compacted SiO$_{2}$ glass, one Cl2 molecule; r²SCAN+rVV10 (remark: not checked against measurements; the glass is a bond-switching model; for the intact gas, which may also react with the glass); energy of solution at the energetically preferred site (w.r.t. the free gas, negative means bound, median of 5 model cells): 0.22 eV; solution energy E$_{sol}$ including ZPE at the lowest-energy site (vs. the free gas, negative = bound, median of 5 cells): 0.27 eV